Relaxed structures from a DFT study of the gas-phase reaction Ru(EtCp)(dmpd) + Si(NH2)4 → Ru(EtCp)(NH2) + Si(NH2)3(CH(C(CH2)(CH3))2); second reactant: a molecular model of an amino group, surface modeled: silicon nitride, dmpd: 2,4-dimethylpentadienyl

They can include metastable forms and fragments. Learned potentials proposed many of the starting structures.

An intermediate (14 C, 28 H, 4 N, 1 Ru and 1 Si atoms, singlet), relaxed in ωB97X-D3(BJ):
48
pbc="F F F"
Ru 0.13 -1.03 0.625
C -1.761 -0.721 -0.296
H -1.675 -0.591 -1.38
H -2.493 -1.478 0
C -1.517 0.381 0.559
C -2.269 0.511 1.87
H -2.643 -0.458 2.234
H -3.135 1.183 1.735
H -1.629 0.947 2.654
C -1.07 1.71 -0.039
H -0.744 2.355 0.797
C -2.146 2.504 -0.744
C -3.301 1.996 -1.198
H -3.559 0.941 -1.077
H -4.032 2.637 -1.702
C -1.826 3.972 -0.901
H -0.866 4.093 -1.428
H -2.607 4.504 -1.463
H -1.724 4.448 0.09
C 3.662 -2.677 -0.113
H 4.355 -3.038 -0.889
H 4.16 -2.803 0.861
H 3.512 -1.596 -0.269
C 2.339 -3.438 -0.165
H 1.908 -3.383 -1.178
H 2.525 -4.51 0.025
C 1.307 -2.954 0.818
C 1.529 -2.137 1.955
H 2.495 -1.742 2.269
C 0.272 -1.89 2.618
H 0.125 -1.344 3.548
C -0.729 -2.565 1.861
H -1.791 -2.603 2.1
C -0.102 -3.206 0.737
H -0.595 -3.827 -0.011
N 0.835 -0.4 -1.27
H 0.361 -0.736 -2.098
H 1.817 -0.635 -1.368
Si 0.573 1.41 -0.99
N 1.177 0.774 0.812
H 2.171 0.595 0.912
H 0.904 1.355 1.594
N -0.011 1.817 -2.624
H 0.551 1.643 -3.444
H -0.994 1.742 -2.836
N 1.958 2.446 -1.087
H 2.565 2.639 -0.309
H 1.987 3.16 -1.796
